Within PBEsol on HSE06 geometries, a gallium-on-aluminum substitution in α-Al2O3 (charge +1, spin 1/2, about C1 symmetry, nucleus: Al with 6 O at 1.83 to 2.03 Å, 2.03 Å from the atom with the most spin) (remark: the isotropic part lacks core polarization) is found to have a ²⁷Al Fermi contact coupling A_iso of -6.91 MHz and a ²⁷Al dipolar hyperfine coupling b (A∥ = a_iso + 2b) of 0.43 MHz.